product complex of the gas-phase protolysis Pt(acac)2 + HCl → Pt(acac)Cl + Hacac, singlet; Hacac: acetylacetone (enol), acac: acetylacetonate by ωB97X-D3(BJ) -> Pt-O distance (bond that the reaction breaks) 3.24 Å, Pt-O Mayer bond order (bond that the reaction breaks) 0.04, H-Cl distance (bond that the reaction breaks) 2.95 Å, H-Cl Mayer bond order (bond that the reaction breaks) 0.00, Pt-Cl distance (bond that the reaction forms) 2.27 Å, Pt-Cl Mayer bond order (bond that the reaction forms) 0.88
gaseous PtO3, name: platinum trioxide by ωB97X-D3(BJ) -> Pt-O distance (center to ligand) 1.720 Å, O-Pt-O angle 120 degrees
gaseous Pt(acac)2⁺, doublet, cation of: bis(acetylacetonato)platinum by ωB97X-D3(BJ) -> Pt-O distance (center to ligand) 1.944 Å, smallest O-Pt-O angle 87 degrees, largest O-Pt-O angle 180 degrees
gas-phase ligand exchange Pt(acac)2 + AlCl3 → Pt(acac)Cl + Al(acac)Cl2, acac: acetylacetonate by ωB97X-D3(BJ) -> Pt-O distance (reacting bond in the first reactant) 1.99 Å, Pt-O Mayer bond order (reacting bond in the first reactant) 1.21, Hirshfeld charge on the Pt in the first reactant 0.34 e, Al-Cl distance (reacting bond in the second reactant) 2.07 Å, Al-Cl Mayer bond order (reacting bond in the second reactant) 1.27, Hirshfeld charge on the Al in the second reactant 0.54 e
the product complex of the gas-phase ligand exchange Pt(acac)2 + Al(CH3)3 → Pt(acac)(CH3) + Al(acac)(CH3)2, singlet; acac: acetylacetonate by ωB97X-D3(BJ) -> Pt-O distance (bond that the reaction breaks) 3.21 Å, Pt-O Mayer bond order (bond that the reaction breaks) 0.00, Al-C distance (bond that the reaction breaks) 3.29 Å, Al-C Mayer bond order (bond that the reaction breaks) 0.11, Pt-C distance (bond that the reaction forms) 2.02 Å, Pt-C Mayer bond order (bond that the reaction forms) 0.95
product complex of the gas-phase silylation Pt(acac)2 + SiH4 → Pt(SiH3)(acac) + Hacac, singlet; Hacac: acetylacetone (enol), acac: acetylacetonate by ωB97X-D3(BJ) -> Pt-O distance (bond that the reaction breaks) 2.02 Å, Pt-O Mayer bond order (bond that the reaction breaks) 0.49, H-Si distance (bond that the reaction breaks) 2.92 Å, H-Si Mayer bond order (bond that the reaction breaks) 0.03, Pt-Si distance (bond that the reaction forms) 2.29 Å, Pt-Si Mayer bond order (bond that the reaction forms) 1.14
gaseous Pt(acac)2, name: bis(acetylacetonato)platinum by ωB97X-D3(BJ) -> Pt-O distance (center to ligand) 1.989 Å, smallest O-Pt-O angle 85 degrees, largest O-Pt-O angle 180 degrees
gaseous PtOCl2⁺, doublet, cation of: dichlorooxoplatinum by ωB97X-D3(BJ) -> Pt-O distance 1.679 Å, Pt-Cl distance (center to ligand) 2.130 Å, Cl-Pt-Cl angle 116 degrees, Cl-Pt-O angle 122 degrees